{"formula": "dried amorphous SiO2, with strained, exposed Si and 1.4 free OH per nm²", "case": "C atom (bonded to 3 H and C; one of 4 alike) of intact adsorbed Hf(NEtMe)4, coverage 0.69 per nm²", "xc": "PBEsol ΔSCF on r²SCAN+rVV10 geometries", "remark": "not checked against measurements; one small patch, and a learned potential made the glass; the surface is metastable, as it has a lower form; at best metastable, as a reacted form is lower", "ΔBE(C 1s) vs. C bonded to 3 H and 1 C in Hf(NEtMe)4(g) [eV]": 0.06}